Computed values

(0001) surface of β-Si3N4 terminated by OH (6.0 nm⁻²) and NH (6.0 nm⁻²), etch step (*N)2(*NH)Si(OH) + HF(g) → (*N)2(*NH)SiF + H2O(g) (HF replacing OH), simulation box with 1.50 nm² in-plane area | r²SCAN+rVV10 (remark: the surface is metastable, as it has a lower form) | zero-point contribution to the adsorption energy of the reactant: 0.08 eV | zero-point correction ΔE_ZPE to the energy of reaction from isolated reactants to isolated products: 0.00 eV